compound; space group; case; functional; remark; result; measured
K2TbErTe4; P2/m, #10; -; r2SCAN+rVV10; -; VB1–VB2 splitting 0.00 eV; -
LaAg2PuO2Te2; P4mm, #99; -; DFT (r2SCAN); -; electron band mass 17.00 m₀; -
GeSb4Te4; P-3m1; -; r2SCAN+rVV10; -; "modulus of rigidity 25.2 GPa; elastic modulus 61.5 GPa; Poisson ratio 0.22; mass per unit volume 6.40 g/cm3; bulk modulus 33.9 GPa; universal anisotropy index (5G_V/GR + KV/KR − 6) 2.5"; GeSb4Te4 (trigonal): density = 6.507 g/cm³ (calculated from X-ray cell)
Mn6ZnGe6; P6/mmm, #191; -; DFT (r2SCAN); -; "unscreened free-electron (Drude) plasma energy 4.10 eV; lowest unscreened intraband plasma energy over electric-field directions 3.36 eV; lowest volume plasmon energy Ep 18.03 eV; solar absorptivity of the opaque material 42 %; luminous transmittance of a 10 nm thick film 18 %; bandwidth of hyperbolic dispersion 0.00 eV"; -
RbAgRhF6; P312, #149; -; DFT (r2SCAN); -; "average Rb Bader charge 0.94 e; average Ag Bader charge 0.88 e; average Rh Bader charge 1.97 e; average F Bader charge -0.63 e"; -
Y3IrGa3; C2/m, #12; -; DFT (r2SCAN); -; "average Y Bader charge 1.64 e; average Ir Bader charge -1.85 e; average Ga Bader charge -1.02 e"; -
Nb4ZnGe; P4/mcc, #124; -; DFT (r2SCAN); -; "⟨V_Bader⟩(Nb) 17.0 Å³; ⟨V_Bader⟩(Zn) 15.7 Å³; ⟨V_Bader⟩(Ge) 17.6 Å³"; -
CuScAs2O7; C2, #5; -; DFT (r2SCAN); -; "occupation n_4p per As atom 1.1; centroid of the occupied As 4p PDOS (E_VBM = 0) -7.97 eV; occupation n_2p per O atom 4.8; centroid of the occupied O 2p PDOS (E_VBM = 0) -5.63 eV"; -
C10H16MoN6; P-1; -; r2SCAN+rVV10 shifted to the HSE06 gap; -; "theoretical absorption onset energy minus bandgap 0.01 eV; optical absorption edge at 10 μm⁻¹ (direct transitions only) 2.45 eV; absorption coefficient at 589 nm from direct transitions 0.00 per μm; ideal solar cell efficiency for a 0.5 μm thick absorber with direct absorption only 14.1 %"; -
Rb2KH3; Immm, #71; -; r2SCAN+rVV10; -; "nearest-neighbour K–H distance 2.84 Å; nearest-neighbour Rb–H distance 2.92 Å"; -
Ca2Rh4AuSb3; P-4m2, #115; -; DFT (r2SCAN); -; DOS at the Fermi level (SOC included) 0.57 per eV per atom; -
V3WRu2; Cmmm, #65; -; DFT (r2SCAN); -; "⟨V_Bader⟩(V) 9.5 Å³; ⟨V_Bader⟩(W) 17.7 Å³; ⟨V_Bader⟩(Ru) 17.9 Å³"; -
Ba4MgSn3O12; Im-3m, #229; -; DFT (r2SCAN); metallic, and in good metals electrons carry most of the heat; "ratio of bulk modulus to shear modulus 1.93; longitudinal sound velocity 5.82 km s⁻¹; transverse speed of sound 3.22 km s⁻¹; average sound velocity 3.59 km s⁻¹; Debye temperature TD 441 K; minimal lattice thermal conductivity (k_min) 1.2 W/m·K"; -
Ti2MnIr2ZnAl2; P-4m2; -; DFT (r2SCAN); -; "reflectivity for light of wavelength 450 nm 57 %; reflectivity for light of wavelength 550 nm 54 %; reflectivity for light of wavelength 633 nm 51 %; reflectivity for light of wavelength 650 nm 51 %"; -
BaRhSn; C2/m; 119Sn Mössbauer spectrum; DFT (r2SCAN); -; "Sn isomer shift δ (vs. CaSnO3 or SnO2) 1.92 mm/s; Mössbauer quadrupole splitting of tin -1.78 mm/s; EFG Vzz (Sn) 19.0 ×10²¹ V/m²; EFG asymmetry parameter η at the Sn site 0.91"; -
La2Pd3Zn4Ga; P-4m2, #115; -; DFT (r2SCAN); -; "unscreened free-electron (Drude) plasma energy 4.01 eV; lowest unscreened intraband plasma energy over electric-field directions 2.61 eV; lowest volume plasmon energy Ep 12.21 eV; quasi-static Q_LSPR (−ε1/ε2) at 633 nm 0.63; solar absorptivity of the opaque material 33 %; luminous transmittance of a 10 nm thick film 30 %"; -